{"formula": "Se on Si's site near the interface of pseudomorphic Si0.75Ge0.25 on Si(001)", "case": "2.0 Å into the Si from interface 1, at a site bonded to 4 Si", "xc": "hybrid DFT (HSE06)", "remark": "one site in one model", "net spin moment (charge state 0) [μB]": 0.00, "length of the Se atom's shortest bond, to Si (charge state 0) [Å]": 2.519, "intrinsic atomic orbital (IAO) charge of the Se atom (charge state 0) [e]": -0.04}
{"formula": "interstitial Si near the interface of Si4O5N2 on Si(001)", "case": "1.6 Å into the Si from interface 1, bonded to 1 N + 1 O + 1 Si at charge +2, bonded to 2 Si at charge -1", "xc": "hybrid DFT (HSE06)", "remark": "one site in one model; the defect moves or rebonds away from this site", "net spin moment (charge state 0) [μB]": 0.00, "length of the Si atom's shortest bond, to Si (charge state 0) [Å]": 2.236, "intrinsic atomic orbital (IAO) charge of the Si atom (charge state 0) [e]": -0.14}